First-principles data

## Ba2SeH2 in P-3m1, on the lattice of Sr2SeH2
PBEsol results
remark: without LO-TO splitting
highest-frequency Γ mode without LO–TO splitting: 870 cm⁻¹

## B11 TiAg in P4/nmm, +3.6% shear strain between [100] and [001]
PBEsol+DMFT results
largest paramagnetic-state d-shell local moment at long times: 0.078 μB
max. d-shell μ_inst: 1.672 μB
quasiparticle mass enhancement factor m*/m_b: 1.133